Simulation summary

hybrid DFT (HSE06) run on Ti2CuLa4O11 (P4/mmm) finished: formation energy = -3.13 eV per atom
DFT (PBEsol) run on Ti2Co3CuGa2 (P4/nmm) finished: formation energy = -0.49 eV per atom